First-principles data

Q: What does r²SCAN+SOC give for the Hg2MgTe3(1 0 0) surface (space group Cmc2_1) (film thickness 20.6 Å) (remark: doubtful: it includes the strain energy of another functional's geometry)?
A: The surface formation energy is 0.1 J/m^2.

Q: What does DFT (PBEsol) give for a neutral Y vacancy in LiYPo2 (space group R-3m) (28-atom cell) (remark: doubtful)?
A: The total spin moment ms of the cell is 0.981 μB.